Calculated properties

crystal & space group & method & remark & enthalpy of mixing ΔH$_{mix}$ from the Pm end members Pt$_{8}$GeSi$_{7}$ and Pd$_{8}$GeSi$_{7}$ [meV atom⁻¹] \\
\hline
GePd$_{6}$Pt$_{2}$Si$_{7}$ & Pm & DFT-PBE & doubtful: it includes the strain energy of another functional's geometry & -8.229 \\